DFT results

Zn2SnO4 (space group P4122), W on Zn's site, on the 4a site with 6 O neighbours at a mean 2.13 Å
functional: HSE06
remark: a lower state may be missing; spin-orbit coupling matters here, and is left out; less sure for a partly filled d or f shell; the host's gap may be too narrow
ε(4+/3+) − Ev: 1.36 eV
Ec − ε(4+/3+): 1.95 eV
ε(3+/2+) − Ev: 2.27 eV
Ec − ε(3+/2+): 1.04 eV

MoO(OH)Br2* → MoO2Br2* + H* on the Mo/Si-terminated (110) surface of tetragonal MoSi2
functional: rev-vdW-DF2
remark: this method missed its lab check
intrinsic activation energy of the surface step, from the adsorbed reactant: 0.84 eV

C-doped cubic BN (F-43m) with 6.25% of the B sites substituted (5.3×10²¹ cm⁻³), periodic array of neutral dopants, at the undoped r2SCAN lattice, a competing form, site symmetry -43m
functional: r2SCAN
remark: not checked against measurements
E_rel vs. the preferred configuration of 3m site symmetry: 0.56 eV
mean nearest-neighbour distance of carbon: 1.512 Å
displacement of the C atom from its ideal lattice site: 0.00 Å

Al-doped antipolar orthorhombic Pbca HfO2 with 12.5% Al on the cation sites and 3.12% charge-compensating O vacancies on the O sites, clamped to the polar phase's (111) plane at 0% biaxial strain, in its own lowest orientation, one quasi-random Hf28Al4O62 cell
functional: PBEsol
remark: not checked against measurements
pseudocubic short-axis length: 4.966 Å
middle pseudocubic lattice parameter: 5.019 Å
length of the longest pseudocubic cell edge: 5.203 Å

H_i near the SiO2/Si0.5Ge0.5(001) interface, Si0.5Ge0.5 coherently strained to Si, 5.4 Å into the amorphous SiO2 from interface 1, bonded to 1 O at charge +1, bonded to 1 Si at charge -1
functional: TASK
remark: one site in one model; a metastable level in HSE06; its depth differs with its charge; the same calculation in HSE06 missed its lab check
(+1/0) charge transition level above the VBM of Si0.5Ge0.5: 0.26 eV

Er-doped antipolar orthorhombic Pbca ZrO2 with 6.25% Er on the cation sites and 1.56% charge-compensating O vacancies on the O sites, clamped to the polar phase's (111) plane at 0% biaxial strain, in its own lowest orientation, one quasi-random Zr30Er2O63 cell
functional: r2SCAN+rVV10
Bader charge of Er (average): 2.20 e
Bader charge of Zr (average): 2.69 e
Bader charge of O (average): -1.35 e

InSb-I, Ag_i, with the pure elements as reservoirs
functional: rev-vdW-DF2 with HSE06 band edges
remark: an unsure finite-size correction; a lower state may be missing; not checked against measurements
formation energy with the Fermi level at midgap: 0.73 eV
q minimizing the formation energy E_f(q) at EF = Eg/2 above the VBM: 1 e

ScF3(100) at its sixfold site, reaction Sc(OCH3)* + F* + Si(CH3)3(OCH3)(g) → Sc(OCH3)2* + SiF(CH3)3(g) at a top Sc atom (originally bonded to 6 F), 1.62 nm² cell
functional: RPBE//r2SCAN+rVV10
remark: not checked against measurements
energy change on ligand uptake: 0.14 eV

elementary step Ru(C2H5)Cp(CO)2* → Ru(CH3CH)Cp(CO)2* + H* on the Ru(10-15) surface precovered with 8.9 CO species per nm², 1.69 nm² cell
functional: optB88-vdW//rev-vdW-DF2
remark: the same calculation in rev-vdW-DF2 missed its lab check on clean surfaces' barriers
intrinsic activation energy of the surface step, from the adsorbed reactant: 0.17 eV

GaAs(100)-(2×2), ending in As dimers with one H each, etch step *Ga + *AsH + HF(g) + NH3(g) → *Ga-F + *AsH-H + NH3(g) (HF splitting its H-F bond over Ga and AsH, with NH3 as the proton's relay), 1.28 nm² cell
functional: r2SCAN+rVV10
ZPE correction to ΔE_coads of both molecules before reaction: 0.14 eV
zero-point energy correction to the reaction energy, from separated reactants to separated products: -0.03 eV

gas-phase protolysis Ni(CH2CHCH2)Cp + CH3CH2OH → Ni(CH3CH2O)Cp + CH3CHCH2
functional: transition-state theory with Eckart tunneling on PW6B95-D3(BJ)//ωB97X-D3(BJ)
remark: the same calculation in ωB97M-V missed its lab check on rates; needs a change of spin, so may be far slower; another path, which needs no crossing of spins, may set the rate
decadic logarithm of the infinite-pressure rate coefficient in cm³ s⁻¹ molecule⁻¹ for the triplet route at 100 °C: -22.0
decadic logarithm of the infinite-pressure rate coefficient in cm³ s⁻¹ molecule⁻¹ for the triplet route at 200 °C: -20.4
decadic logarithm of the infinite-pressure rate coefficient in cm³ s⁻¹ molecule⁻¹ for the triplet route at 300 °C: -19.4
decadic logarithm of the infinite-pressure rate coefficient in cm³ s⁻¹ molecule⁻¹ for the triplet route at 400 °C: -18.5

diamond cubic Si (space group Fd-3m), (Li_i–Au_Si) defect complex, charge -1, spin 1/2, about C1 symmetry, nucleus: Si with 3 Si at 2.34 to 2.37 Å, 1 Au at 2.44 Å and 1 Li at 2.71 Å, with the most spin
functional: HSE06
remark: the isotropic part lacks core polarization
isotropic HFCC of ²⁹Si: -181 MHz
axial component b of the ²⁹Si hyperfine tensor (A∥ = a + 2b): -30.2 MHz

surface-fluorinated monoclinic ZrO2(-111) (F coverage: 18.0 atoms/nm²), reaction Zr* + F* + H(Me2amd)(g) → Zr(Me2amd)* + HF(g) (Me2amd = N,N'-dimethylacetamidinate) at a top Zr atom (originally bonded to 6 F; already out on the surface, 6.4 Å from its lattice site), in a rebuilt form of the surface, 1.33 nm² cell
functional: r2SCAN+rVV10
remark: not checked against measurements; includes a rearrangement of the surface; the surface has many rebuilt forms, and lower ones may exist; the surface is metastable, as it has a lower form
energy change on ligand uptake: -0.20 eV

chlorinated α-Al2O3(0001), with 5.1 terminal Cl and 5.1 bridging OH per nm², C atom (in C9H24HfN3; bonded to 3 H and C; one of 3 alike) of the adsorbed product of the step O-H* + Hf(NEtMe)4 → O-Hf(NEtMe)3* + HNEtMe, coverage 0.73 per nm²
functional: HSE06 ΔSCF on r2SCAN+rVV10 geometries
remark: not checked against measurements; the product may have lower forms
C 1s core-level shift vs. C bound to 3 H and another C in gas-phase TEMAH: 1.15 eV

non-crystalline ZrO2 layer over a non-crystalline Al2O3 underlayer, O atom (bonded to 4 Zr at 2.08 to 2.36 Å; 2.3 Å from the defect's centre; 5.9 Å into the amorphous ZrO2 from the interface) at an O vacancy (charge 0; 5.6 Å into the amorphous ZrO2 from the interface) in a stack
functional: HSE06 ΔSCF
remark: atoms' shifts narrowly missed their lab check; one small model of the interface
O 1s chemical shift relative to the same atom in the absence of the defect: 0.04 eV

amorphous Ga-Zn oxide (Ga:Zn = 1:5), Ga atom (bonded to 4 O; 3.16 Å from the defect) at an O vacancy holding one H (charge +1; as H on metal; the missing O was bonded to 1 Ga and 2 Zn; nearest metals Ga at 1.7 Å, Zn at 1.9 Å, Zn at 2.1 Å, Ga at 3.2 Å and Zn at 3.2 Å)
functional: r2SCAN
remark: not checked against measurements; a learned potential made the glass; without the cell's charged background, about 0.2 eV higher per unit of positive charge; with the core hole its sign may differ
Ga 1s binding energy shift in the initial-state approximation, relative to the Ga mean in the pristine film: 0.33 eV
change in the atom's initial-state Ga 1s binding energy on introducing the defect: 0.24 eV

bilayer GeI2 (antiparallel) with an upper-layer displacement of 5/12 × the long cell diagonal from AbC CbA, sites lettered from the bottom, anions in capitals, AbC AcB is at 1/3
functional: r2SCAN+rVV10
remark: not checked against measurements
E − E(AbC AcB): 8.84 meV per unit cell
interlayer distance between facing atomic planes: 3.506 Å
electrostatic potential offset between vacuum plateaus (top minus bottom): 3.9 mV

a shorted capacitor of polar (Pca21) HfO2 (001) between Pt(110) electrodes, 8 cation planes thick, fcc Pt strained to fit the film, abrupt single-domain model, polarization counted from cubic fluorite
functional: r2SCAN+rVV10
remark: not checked against measurements
min. principal electrode strain for lattice matching to the film (tensile > 0): -6.2 %
maximum principal strain of the electrode matched to the film (tensile positive): -4.5 %

β-CSi, N_i, net spin 0 μB at charge +1 and 1 μB at charge 0
functional: DD-r2SCAN + one-dimensional multiphonon theory with HSE06 coupling
remark: the spin is unsure; a lower electronic state was found; such values missed their lab check badly, and real capture can be far faster
direct multiphonon hole capture cross-section at 300 K, charge state 0: 2.8e-17 cm²

TiN(001)/m-ZrO2(010)/TiN(001) stack with 5.5 extra O atoms per nm², O atom (bonded to 2 Zr at 1.91 to 2.05 Å with an angle of 139°; 1.6 Å from the defect's centre; 2.6 Å into the monoclinic ZrO2(010) from the electrode's outer plane) at an O vacancy (4.2 Å into the monoclinic ZrO2(010) from the electrode's outer plane) in a stack
functional: r2SCAN
remark: one small model of the interface
Bader partial charge q of oxygen (ground state): -1.28 e
electron gain Δn at the core-hole site (bands within ~1 eV of EF): 0.00

a-Ga-Zn-O (cation ratio Ga:Zn = 1:1), Ga atom (bonded to 5 O at 1.87 to 2.32 Å), defect-free, quenched sample 5
functional: r2SCAN with semicore states
remark: such values missed their lab check; a learned potential made the glass
NQCC C_Q for Ga-71: 13.5 MHz

hexagonal La2O3 (space group P-3m1), Ni_La, net spin 4 μB at charge +1 and 3 μB at charge 0
functional: HSE06
remark: the same atoms are lower as another defect; the host also self-traps holes; from an extrapolated curve; such barriers missed their lab check, and real ones can be far lower
classical h⁺ capture barrier (CCD curve crossing, q_initial = 0): 0.02 eV
hole capture barrier from Marcus theory (initial charge state 0): 0.03 eV

Bi-doped ZnO (P63mc, 6.25% of Zn sites substituted, 2.6×10²¹ cm⁻³), periodic array of neutral dopants, at the undoped r2SCAN lattice, no spin-orbit coupling
functional: HSE06 on r2SCAN geometries
remark: not checked against measurements; one dopant per cell can't show mixed charge states
number of delocalised electrons contributed per dopant: 1

isolated Ir adatom at the A-type step (square microfacet) of Pt(111)
functional: transition-state theory on r2SCAN+rVV10 with PBEsol's prefactor
remark: this method missed its lab check on barriers; functionals disagree on its spin; the slab's magnetism may be an artefact
hop frequency per pathway on the terrace at 25 °C: 5.4e+07 s⁻¹
hop frequency per pathway on the terrace at 100 °C: 4.9e+08 s⁻¹
hop frequency per pathway on the terrace at 250 °C: 6e+09 s⁻¹
hop frequency per pathway on the terrace at 400 °C: 2.4e+10 s⁻¹